Calculated properties

According to r2SCAN, Hf<sub>2</sub>RuPdAs<sub>2</sub> (I-42d) has an enthalpy of formation of -0.8 eV/atom.